Calculated properties

| compound | symmetry | system | method | remark | ⁶⁷Zn isotropic hyperfine interaction A_iso [MHz] | b(⁶⁷Zn) (hyperfine convention A∥ = a + 2b) [MHz] |
|---|---|---|---|---|---|---|
| wurtzite ZnO | P63mc | N on O's site next to S on O's site, charge +2, spin 1/2, about C1 symmetry, nucleus: Zn with 3 O at 1.92 to 1.95 Å and 1 S at 2.33 Å, 3.24 Å from the atom with the most spin | PBEsol on HSE06 geometries | the isotropic part lacks core polarization | -5.30 | 0.86 |